At the r²SCAN+U level, Na2NpF8 (I4/mmm) shows a closest Np–F contact distance of 2.11 Å and a closest Na–F contact distance of 2.39 Å.

According to r²SCAN + SOC, Fe4Co3 (R3m) has a magnetocrystalline anisotropy K of -0.069 MJ/m³, an E_MCA of -0.0049 meV per magnetic atom and a spin-only saturation magnetization μ₀M_s of 2.43 T.

At the r²SCAN+U level, CsFeF3 (C2/c) shows a rigidity modulus of 22.1 GPa, an elastic modulus (E) of 58.6 GPa, a transverse contraction ratio of 0.33, a crystal density of 5.00 g/cm^3, a bulk modulus (K) of 56.7 GPa and an elastic anisotropy index Aᵁ of 0.24.

According to r2SCAN, BaCu6P4 (I4/mmm) has an ε″ (interband, 3 eV) of 2.8 and an ε″ (interband, 5 eV) of 9.5.

At the r2SCAN level, Ca5Pd6Sn (Immm) shows a density of electronic states at εF of 0.37 per eV per atom.

According to r²SCAN+rVV10 shifted to the HSE06 gap, C19H15NO2S (P-1) has an index of refraction at 32° to the a-axis for a wavelength of 589 nm of 1.73, a real part of the refractive index at 589 nm with the electric field 16° off the b axis of 1.95 and a refractive index at 589 nm at 37° to the c axis of 2.22.

According to r²SCAN+U, K17Fe5O16 (Cm) has a density of states effective mass for electrons of 0.39 m_0, a conduction-band effective DOS at room temperature of 6.1e+18 cm^-3, an energy offset of the next same-spin conduction band of 0.28 eV, an E_CBM(opposite spin) − E_CBM of 0.04 eV, a mh* of 22 m_0 and a hole density-of-states effective mass of 10 m_0.

According to HSE06, C7H5ClO2Ru (P21/c) has a theoretical smallest valence-to-conduction band separation at the same k-point of 4.08 eV and a theoretical Eg (with SOC) of 4.06 eV.

According to r2SCAN, YCu5Au7 (Imm2) has a colour parameter L* of 82, a CIELAB red-green coordinate a* of 5, a b* value of 8 and a chroma C* of 9.

According to r2SCAN, NaGe3AsP2 (Pmc21) has a hole effective mass along the c axis of 0.51 m_0, a b-axis hole mass mh,b of 1.2 m_0 and a mh* along a of 1.3 m_0.

According to HSE06, BaCoIrO6 (P312) has a theoretical smallest valence-to-conduction band separation at the same k-point of 1.28 eV.

According to r2SCAN, L21 MgNi2Sb has an ε″ (interband, 0.5 eV) of 6.7, an ε″ (interband, 0.75 eV) of 1.8, an ε″ (interband, 1 eV) of 1.9, an ε″ (interband, 1.25 eV) of 3.0, an ε″ (interband, 1.5 eV) of 4.8 and an ε″ (interband, 2 eV) of 29.